Calculated properties

compound; symmetry; functional; result
Al2Pd8Ni; Immm; r2SCAN meta-GGA; magnetic moment 0.00 μB per atom
RuPuB2; Pnma; r2SCAN meta-GGA; states at Fermi level with spin-orbit coupling 0.44 per eV per atom
Pd2VNb; P4/mmm; r2SCAN meta-GGA; bulk modulus 178 GPa
Lu2BaSe4; Pnma; r2SCAN+rVV10; electron effective mass 0.44 electron masses